Computed values

Q: What does r²SCAN give for tetragonal ZnAu2Ni (space group #99)?
A: The average Bader volume of Ni is 11.5 Å^3, the average Bader volume of Au is 18.0 Å^3 and the average Bader volume of Zn is 11.1 Å^3.

Task: estimate the r²SCAN result for KB3SeO7 (space group P21/c).
Answer: average net Bader charge per K atom 0.90 e, average net Bader charge per B atom 2.43 e, average net Bader charge per Se atom 2.05 e and average net Bader charge per O atom -1.46 e

Q: What does r²SCAN give for orthorhombic Pd8Mg2Se (space group #71)?
A: The formation energy per atom is -0.39 eV/atom.

Q: What does r²SCAN give for tetragonal Fe2CaAsP (space group #107)?
A: The formation energy per atom is -0.66 eV/atom.

Task: estimate the r2SCAN+rVV10 shifted to the HSE06 gap result for rhombohedral P4O9 (space group #167).
Answer: refractive index in the long-wavelength limit 1.67, optical dielectric constant 2.80, refractive index at 589 nm 1.69, optical anisotropy Δn in the long-wavelength limit 0.041, optical birefringence at 589 nm 0.044 and ν_d 60

Q: What does r²SCAN give for orthorhombic AlRh6Mn5 (space group #71)?
A: The Drude plasma energy ħΩ_p is 2.62 eV, the root-mean-square Fermi velocity is 2.83 ×10⁵ m/s, the ρλ is 21.7 ×10⁻¹⁶ Ω m², the lowest Drude plasma frequency is 2.54 eV, the largest principal plasma frequency is 2.76 eV and the figure of merit ρλ along the optimal transport axis is 20.4 ×10⁻¹⁶ Ω m².

Q: What does HSE06 give for Pb2CrUO6 (space group C2/m)?
A: The theoretical band-gap energy is 2.86 eV.

Q: What does r²SCAN give for tetragonal AuLa2O2 (space group #139)?
A: The bulk modulus B_0 is 70 GPa.